Simulation summary

At the LAK on r2SCAN geometries level, a Zn atom (bonded to 4 O; 2.42 Å from the defect) at an O vacancy with one H 2.2 Å away (charge -1; as H on metal; the missing O was bonded to 1 Ga and 3 Zn; the metals nearest to the vacant site are Ga at 1.5 Å, Zn at 1.7 Å, Zn at 1.8 Å, Zn at 2.0 Å and Ga at 3.3 Å) in a-GaZnO (Ga:Zn = 1:1) (remark: such values missed their lab check; a learned potential made the glass; metals trap two of the electrons) shows a ⁶⁷Zn quadrupolar coupling constant C_Q of 20.7 MHz. At the HSE06 on r2SCAN geometries level, a Zn atom (bonded to 4 O; 2.87 Å from the defect) at interstitial H (charge -1; as H on metal; nearest metals In at 1.8 Å, Zn at 1.8 Å, Zn at 2.8 Å, Zn at 2.9 Å and Zn at 3.0 Å) in a-InZnO (In:Zn = 1:5) (remark: such values missed their lab check; a learned potential made the glass; usually not the lowest form at this charge; the sign means little, as η is near 1) shows a ⁶⁷Zn quadrupolar coupling constant C_Q of -16.3 MHz. According to HSE06 on r2SCAN geometries, a Zn atom (bonded to 3 O; to 4 O without the defect; 3.94 Å from the defect) at an O vacancy (charge +2; the missing O was bonded to 3 Zn; nearest metals Zn at 2.1 Å, Zn at 2.7 Å, Zn at 2.7 Å, Ga at 3.2 Å and Zn at 3.3 Å) in a-GaZnO (Ga:Zn = 1:2) (remark: such values missed their lab check; a learned potential made the glass; includes a lasting rearrangement of the glass) has a ⁶⁷Zn quadrupolar coupling constant C_Q of 48.7 MHz. According to r2SCAN meta-GGA, a Zn atom (bonded to 4 O; 3.98 Å from the defect) at an O vacancy (charge 0; the missing O was bonded to 5 Zn; nearest metals Zn at 1.9 Å, Zn at 2.0 Å, Zn at 2.1 Å, Zn at 2.4 Å and Zn at 2.6 Å) in a-GaZnO (Ga:Zn = 1:5) (remark: such values missed their lab check; a learned potential made the glass; the sign means little, as η is near 1) has a ⁶⁷Zn quadrupolar coupling constant C_Q of 24.1 MHz and an EFG asymmetry parameter η of 0.96. According to r2SCAN meta-GGA, a Zn atom (bonded to 4 O; 2.87 Å from the defect) at an O vacancy holding one H (charge -1; as H on metal; the missing O was bonded to 2 In and 2 Zn; nearest metals Zn at 1.5 Å, In at 1.7 Å, Zn at 2.1 Å, In at 2.5 Å and In at 3.5 Å) in amorphous InGaZnO_x (In/Ga/Zn molar ratio 2/1/3) (remark: such values missed their lab check; a learned potential made the glass; it may ionize in a larger cell; metals trap two of the electrons, and in HSE06 such forms are almost never as stable as charge +1) has a ⁶⁷Zn quadrupolar coupling constant C_Q of -18.5 MHz and an EFG asymmetry parameter η of 0.43. According to LAK on r2SCAN geometries, a Zn atom (bonded to 4 O; 3.03 Å from the defect) at an O vacancy holding one H (charge -1; as H on metal; the missing O was bonded to 3 In and 1 Zn; nearest metals In at 2.1 Å, In at 2.1 Å, In at 2.4 Å, Zn at 2.4 Å and Zn at 3.0 Å) in amorphous InGaZnO4 (remark: such values missed their lab check; a learned potential made the glass; it may ionize in a larger cell; metals trap two of the electrons, and in HSE06 such forms are almost never as stable as charge +1) has a ⁶⁷Zn quadrupolar coupling constant C_Q of -15.7 MHz. At the HSE06 on r2SCAN geometries level, a Zn atom (bonded to 4 O at 1.90 to 2.09 Å) in a-InZnO (In:Zn = 1:2) (no defects, quench #6) (remark: such values missed their lab check; a learned potential made the glass) shows a ⁶⁷Zn quadrupolar coupling constant C_Q of 26.4 MHz. At the HSE06 on r2SCAN geometries level, a Zn atom (bonded to 4 O; 3.13 Å from the defect) at interstitial H (charge +1; as a hydroxyl; nearest metals Ga at 2.5 Å, In at 2.6 Å, In at 2.7 Å, Ga at 2.9 Å and Zn at 3.0 Å) in amorphous InGaZnO_x (In/Ga/Zn molar ratio 1/1/2) (remark: such values missed their lab check; a learned potential made the glass) shows a ⁶⁷Zn quadrupolar coupling constant C_Q of -26.0 MHz. According to r2SCAN meta-GGA, a Zn atom (bonded to 4 O at 1.93 to 2.02 Å) in a-InZnO (In:Zn = 1:3) (no defects, quench #6) (remark: such values missed their lab check; a learned potential made the glass) has a ⁶⁷Zn quadrupolar coupling constant C_Q of 13.2 MHz and an EFG asymmetry parameter η of 0.81. At the r2SCAN meta-GGA level, a Zn atom (bonded to 4 O; 3.93 Å from the defect) at an O vacancy with one H 3.6 Å away (charge -1; as H on metal; the missing O was bonded to 4 Zn; the metals nearest to the vacant site are Zn at 1.6 Å, In at 1.6 Å, Zn at 1.9 Å, Zn at 3.3 Å and Zn at 3.5 Å) in amorphous InGaZnO_x (In/Ga/Zn molar ratio 1/3/6) (remark: such values missed their lab check; a learned potential made the glass; metals trap two of the electrons, and in HSE06 such forms are almost never as stable as charge +1) shows a ⁶⁷Zn quadrupolar coupling constant C_Q of 26.9 MHz and an EFG asymmetry parameter η of 0.57. According to r2SCAN meta-GGA, a Zn atom (bonded to 5 O; to 4 O without the defect; 3.65 Å from the defect) at interstitial H (charge -1; as a hydroxyl; nearest metals Ga at 2.3 Å, Zn at 2.4 Å, Zn at 2.7 Å, In at 2.8 Å and Ga at 2.8 Å) in amorphous InGaZnO_x (In/Ga/Zn molar ratio 1/3/2) (remark: such values missed their lab check; a learned potential made the glass; metals trap two of the electrons, and in HSE06 such forms are almost never as stable as charge +1; includes a lasting rearrangement of the glass) has a ⁶⁷Zn quadrupolar coupling constant C_Q of -25.7 MHz and an EFG asymmetry parameter η of 0.71. According to r2SCAN meta-GGA, a Zn atom (bonded to 6 O; to 5 O without the defect; 2.23 Å from the defect) at an O vacancy (charge +2; the missing O was bonded to 1 In, 2 Ga and 1 Zn; nearest metals In at 2.0 Å, Ga at 2.0 Å, Zn at 2.2 Å, Ga at 2.4 Å and Ga at 3.4 Å) in amorphous In-Ga-Zn oxide (In:Ga:Zn = 2:3:1) (remark: such values missed their lab check; a learned potential made the glass; includes a lasting rearrangement of the glass; the sign means little, as η is near 1) has a ⁶⁷Zn quadrupolar coupling constant C_Q of 11.4 MHz and an EFG asymmetry parameter η of 0.98. At the r2SCAN meta-GGA level, a Zn atom (with a share of the trapped electrons; neighbours O at 1.91, 2.03, 2.18 and 2.34 Å; nearest metal Zn at 2.44 Å; 2.59 Å from the defect) at interstitial H (charge -1; as a hydroxyl; nearest metals Zn at 2.6 Å, In at 2.6 Å, In at 2.9 Å, In at 2.9 Å and In at 3.0 Å) in amorphous InGaZnO_x (In/Ga/Zn molar ratio 2/1/2) (remark: such values missed their lab check; a learned potential made the glass; it may ionize in a larger cell; metals trap two of the electrons, and in HSE06 such forms are almost never as stable as charge +1; the sign means little, as η is near 1) shows a ⁶⁷Zn quadrupolar coupling constant C_Q of 21.1 MHz and an EFG asymmetry parameter η of 0.87.